First-principles data

[r2SCAN] Al3Ba2Ge (Pmm2, No. 25): absorption of a small sphere in water (400 to 700 nm) = 12 μm²/μm³, absorption of a small sphere in water (700 to 1350 nm) = 5.4 μm²/μm³
[r2SCAN] MnSbTe (P2_1/c, No. 14): mean spins with what they induce (Mn) = 3.99 μB